Relaxed structures from a DFT study of the reaction AlI3* → AlI2* + I* on Al/Sc-terminated Al3Sc(111) precovered with 4.3 N(CH3)2 per nm²

They can include metastable forms and reference structures, such as a clean host or a free molecule. Learned potentials proposed many of the starting structures, and made any amorphous part.

A slab (Al48C10H30N5Sc16), relaxed in rev-vdW-DF2 with the first 32 atoms held:
109
Lattice="11.5808 0 0 -5.7904 10.0292 0 0 0 27.5" pbc="T T F"
Sc 0 0 6
Al 2.895 0 6
Sc 5.79 0 6
Al 8.686 0 6
Al -1.448 2.507 6
Al 1.448 2.507 6
Al 4.343 2.507 6
Al 7.238 2.507 6
Sc -2.895 5.015 6
Al 0 5.015 6
Sc 2.895 5.015 6
Al 5.79 5.015 6
Al -4.343 7.522 6
Al -1.448 7.522 6
Al 1.448 7.522 6
Al 4.343 7.522 6
Al 1.448 0.836 8.364
Al 4.343 0.836 8.364
Al 7.238 0.836 8.364
Al 10.133 0.836 8.364
Sc 0 3.343 8.364
Al 2.895 3.343 8.364
Sc 5.79 3.343 8.364
Al 8.686 3.343 8.364
Al -1.448 5.85 8.364
Al 1.448 5.85 8.364
Al 4.343 5.85 8.364
Al 7.238 5.85 8.364
Sc -2.895 8.358 8.364
Al 0 8.358 8.364
Sc 2.895 8.358 8.364
Al 5.79 8.358 8.364
Al 0.019 1.677 10.664
Sc 8.742 1.712 10.709
Al 1.457 4.215 10.731
Al 4.346 4.178 10.706
Sc 0.06 6.737 10.688
Al -4.306 9.192 10.702
Al 4.338 9.188 10.727
Sc 2.921 1.703 10.845
Al 5.808 1.652 10.794
Al 7.275 4.186 10.755
Al -2.889 6.686 10.811
Al 2.941 6.7 10.751
Sc 5.819 6.695 10.781
Al -1.403 9.221 10.782
Al -1.415 4.197 10.866
Al 1.482 9.216 10.862
Al 5.708 4.795 12.94
Al -1.508 7.492 12.946
Sc 0.002 -0.001 12.987
Al 8.781 0.02 13.022
Al 1.21 2.549 12.985
Al 7.133 2.461 12.964
Al 0.044 5.095 13.022
Al -2.986 9.884 13.053
Sc 2.891 4.922 13.169
Al 4.323 7.57 13.152
Al -1.405 2.501 13.436
Al 1.584 7.516 13.353
Al 7.163 7.535 13.439
Sc 8.626 4.985 13.496
Sc 0.007 9.968 13.571
Al 4.303 2.463 13.809
N 3.061 3.534 14.995
N 9.505 3.468 15.047
H 3.774 5.577 15.094
N 7.633 6.439 15.057
N 0.983 8.371 15.056
N 5.04 1.276 15.261
H 7.959 2.04 15.319
H 5.921 5.201 15.264
H -0.447 6.828 15.319
H -1.642 9.379 15.259
H 1.934 1.766 15.386
H -0.353 4.673 15.42
H 2.546 9.793 15.41
H -2.294 7.675 15.485
C 3.363 4.755 15.738
H 6.067 3.038 15.826
C 8.693 2.606 15.91
C 2.214 2.715 15.87
C 6.538 5.889 15.86
C 0.294 7.391 15.904
C 1.99 8.995 15.927
C 4.34 0.192 15.951
C -1.134 4.121 15.964
C -3.15 7.235 15.999
H 1.285 3.248 16.124
H 2.451 5.147 16.223
C 5.6 2.159 16.288
H 1.009 6.663 16.337
H 5.871 6.684 16.258
H 2.743 8.261 16.286
H 3.354 0.47 16.363
H -3.751 8.055 16.446
H 9.328 1.875 16.455
H 4.13 4.613 16.522
H -0.636 3.374 16.615
H -1.662 4.829 16.631
H 8.151 3.203 16.666
H 6.937 5.321 16.724
H 2.732 2.481 16.82
H -2.771 6.608 16.829
H -0.226 7.874 16.753
H 1.504 9.441 16.817
H -0.831 9.84 16.782
H 6.361 1.637 16.897
H 4.815 2.51 16.984
